First-principles data

LaCu4Fe3O12 (Im-3) by r2SCAN => net magnetic moment 0.36 μB per atom
SrMnF6 (R-3m) by r2SCAN => net magnetic moment 0.00 μB per atom
KHgAs (P4/nmm) by r2SCAN => net magnetic moment 0.00 μB per atom
hexagonal Laves phase LuRe2 by r2SCAN => net magnetic moment 0.00 μB per atom
GeO2 (I-4m2) by HSE06 => net magnetic moment 0.00 μB per atom
Co2Be (I4/mcm) by PBE => net magnetic moment 0.87 μB per atom
Zr5CuGe3 (P63/mcm) by r2SCAN => net magnetic moment 0.00 μB per atom
alpha-PdBi2 (C2/m) by PBE => net magnetic moment 0.00 μB per atom
ordered KBr0.5Cl0.5 (Fd-3m) by HSEsol => net magnetic moment 0.00 μB per atom
PbFe2O4 (P6322) by r²SCAN+U => net magnetic moment 0.00 μB per atom
MgAgAu (P63/mmc) by r2SCAN => net magnetic moment 0.00 μB per atom
NaMnO2 (Cmc21) by PBEsol => net magnetic moment 0.00 μB per atom
Ba2TiMoO6 (Fm-3m) by r2SCAN => net magnetic moment 0.00 μB per atom
Ta3Co3B2P (P-62m) by r2SCAN => net magnetic moment 0.21 μB per atom
BaGd2PtO5 (P4/mbm) by r2SCAN => net magnetic moment 0.00 μB per atom
ZrTiFe4 (F-43m) by r2SCAN => net magnetic moment 1.15 μB per atom
RbMgAs (P4/nmm) by r²SCAN+rVV10 => net magnetic moment 0.00 μB per atom
ZrTiRe2 (Fm-3m) by r2SCAN => net magnetic moment 0.00 μB per atom
LaCo2Ni2B4 (P42) by PBE => net magnetic moment 0.00 μB per atom
AlTaO4 (F-43m) by HSE06 => net magnetic moment 0.00 μB per atom
Zr2BiSb3 (P21/m) by r2SCAN => net magnetic moment 0.00 μB per atom
CsCdSb (P4/nmm) by r2SCAN => net magnetic moment 0.00 μB per atom
YNi4Al8 (I4/mmm) by PBE => net magnetic moment 0.00 μB per atom
VW6Os (I4/mmm) by r2SCAN => net magnetic moment 0.00 μB per atom
HfSe5 (Cmcm) by r²SCAN+rVV10 => net magnetic moment 0.00 μB per atom
KTcO(AsO4) (P-1) by r2SCAN => net magnetic moment 0.00 μB per atom
ScSeBr (R3m) by r²SCAN+rVV10 => net magnetic moment 0.00 μB per atom
BaF2 (P-6) by HSE06 => net magnetic moment 0.00 μB per atom
ordered Mg0.5Cd0.5Be2As2 (R3m) by HSE06 => net magnetic moment 0.00 μB per atom
BaAl2S4 (I-4) by HSE06 => net magnetic moment 0.00 μB per atom
KLaHg2O4 (C2/m) by r2SCAN => net magnetic moment 0.00 μB per atom
CoFeAlO4 (Imma) by PBE => net magnetic moment 0.00 μB per atom [experimental value: CoFeAlO4 (spinel, Fd-3m): saturation moment per atom = 0.133 μB (0 K)]